Calculated properties

We ran DFT-HSE06 on In2V4CO (P-3m1) and found that its mean atomic volume is 13.4 Å³ per atom.
We ran DFT-HSE06 on Ac2SeSBr2 (P-4m2) ((001) biaxial strain, ε = +1.5%) and found that its calculated Eg^dir is 4.138 eV.
When Heusler InPd2Sc is calculated with BEEF-vdW, the formation energy per atom is -0.80 eV per atom.
We ran DFT-PBEsol on the Mn-Rh compound MnRh2 (C2/m) (remark: not the ground state) and found that its lowest zone-center optical phonon frequency (negative if imaginary) is 127.5 1/cm.
When La2CoSn (R3m) (+1.6% biaxial strain in the (11-20) plane) is calculated with DFT (LDA), the DOS near EF (about ±0.2 eV) is 0.986 states/eV per atom, the mean Fermi velocity ⟨vF⟩ is 2.154 10⁵ m/s, the total energy per atom referenced to zero strain is 2.108 meV atom⁻¹ and the average in-plane stress (tensile positive) is 0.753 GPa.
When the Mo-V compound MoV2 (Fd-3m) is calculated with DFT-PBEsol (remark: without LO-TO splitting), the highest phonon wavenumber at q = 0 (without LO–TO splitting) is 452 1/cm.
When the Ta-Pt compound TaPt8 (I4/mmm) (+0.8% [100] uniaxial strain) is calculated with EAM (force field), the lowest zone-center optical phonon frequency (negative if imaginary) is 74.29 1/cm.
When HgAu2SiS4 (I-42m) is calculated with HISS+SOC, the mean atomic volume is 21.6 Å³ per atom.
When NaCeSe2 (R-3m) is calculated with MVS, the largest on-site spin moment is 1.106 Bohr magnetons.
When the Al-Ga compound Al5Ga (Cmmm) is calculated with WC, the DOS near EF (about ±0.2 eV) is 0.405 states/eV per atom.
When the magnesium palladium oxide MgPd2O3 (C2/m) (in the unit cell of MgNi2O3) is calculated with PBEsol+DMFT, the largest local d moment surviving at long times in the paramagnet is 0.478 Bohr magnetons, the largest instantaneous d-shell moment m_inst is 1.220 Bohr magnetons and the quasiparticle mass enhancement is 2.088.
When the actinium zinc vanadium nitride AcZn2VN4 (I-42m) (-1% [001] uniaxial strain) is calculated with DFT-r2SCAN, the calculated Eg is 1.45 eV.